Formula & Symmetry & Functional & Result \\
\hline
NaSb & P21/c & r²SCAN+SOC & energy separation of the spin-split valence bands 0.00 meV; valence-band linear Rashba/Dresselhaus spin-splitting coefficient 0.00 eV Å; magnitude of the conduction-band spin splitting 0.00 meV; spin-splitting strength α in the conduction band 0.00 eV Å \\
monoclinic Bi2FeF8 & C2/m, No. 12 & r²SCAN+U+rVV10 & size of the spin moment per iron atom with spin-orbit interaction included 3.52 μB \\
La2MnZnC & P4/mmm & r2SCAN & L* (CIELAB colour) 77; CIELAB a* 1; b* 3; chroma C* 4 \\
rhombohedral In2Sn & R-3m, No. 166 & r2SCAN & ρ × λ (worst axis) 12.2 ×10⁻¹⁶ Ω m² \\
orthorhombic TbPdAs & Pnma, No. 62 & r2SCAN & PDOS(E_F) of terbium 5d orbitals per eV per atom of Tb 0.032; PDOS(E_F) of palladium 4d orbitals per eV per atom of Pd 0.008; PDOS(E_F) of arsenic 4s orbitals per eV per atom of As 0.00; PDOS(E_F) of arsenic 4p orbitals per eV per atom of As 0.005 \\
ZnSO4 & Pnma & HSE06 & calculated electronic band gap 6.24 eV \\
YPdPtIn & P-3m1 & r2SCAN & heat of formation -0.99 eV atom⁻¹ \\
rhombohedral C12H30Cl3CoN6 & R-3, No. 148 & r²SCAN+rVV10 & electron effective mass m* 31.00 m0 \\
KPt2S3 & R-3m & HSE06 & calculated minimum direct energy gap 2.12 eV; bandgap calculated with spin–orbit coupling (SOC) 2.03 eV; calculated direct gap E_g,dir with spin-orbit coupling included 2.03 eV \\
orthorhombic barium bromide & Pnma, No. 62 & r²SCAN+rVV10 & elastic modulus c44 9.4 GPa; elastic modulus c55 12.6 GPa; elastic modulus c66 18.7 GPa \\
K2InNpO6 & Fm-3m & r²SCAN shifted to the HSE06 gap & direct absorption edge (α = 10 μm⁻¹) 3.88 eV; α at 589 nm (direct transitions only) 0.00 per μm; ideal PCE at 0.5 μm absorber thickness (direct transitions only) 0.6 % \\
C18H26N4O10S2 & P-1 & HSE06 & calculated minimum direct energy gap 4.05 eV; bandgap calculated with spin–orbit coupling (SOC) 3.98 eV \\
trigonal La6CoGe2S14 & P3, No. 143 & r2SCAN & elastic modulus c15 1.4 GPa \\
triclinic Ca3Ge3V2O12 & P-1, No. 2 & r²SCAN+U & number of electrons in occupied 2p states per O atom 5.1; O 2p-band center vs. VBM (occupied states) -4.07 eV \\
orthorhombic BaV10O15 & Cmce, No. 64 & r²SCAN+U & B_0 175 GPa \\
cubic ZrCo2Zn20 & Fd-3m, No. 227 & r2SCAN & DOS at the Fermi level 0.27 per eV per atom \\